{"formula": "rhombohedral UCdO4", "case": "Ag-for-Cd substitution (Ag_Cd), 1 in 4", "xc": "PBEsol+U+D4", "M_tot per cell [μ_B]": 1, "largest on-site spin moment [μ_B]": 0.382}
{"formula": "MgZn2SSe2", "sg": "I-4m2", "case": "Sb-for-Se substitution (Sb_Se), 1 in 10", "xc": "v2-sregTM", "remark": "doubtful: the moment doesn't fit the electron count, so bands are partly filled on this k-mesh", "M_tot per cell [μ_B]": 1.105, "largest on-site spin moment [μ_B]": 0.279}
{"formula": "Cd7Se2Te5", "sg": "R3m", "case": "Au-for-Cd substitution (Au_Cd) (site 4 of 7), 1 in 21", "xc": "AM05", "remark": "doubtful: the moment doesn't fit the electron count, so bands are partly filled on this k-mesh", "M_tot per cell [μ_B]": 0.554, "largest on-site spin moment [μ_B]": 0.117}
{"formula": "MgSnSi2O6", "case": "neutral Mg on the Si site (Mg_Si) in a sheet, 30-atom cell", "xc": "LDA", "M_tot per cell [μ_B]": 2, "largest on-site spin moment [μ_B]": 0.213}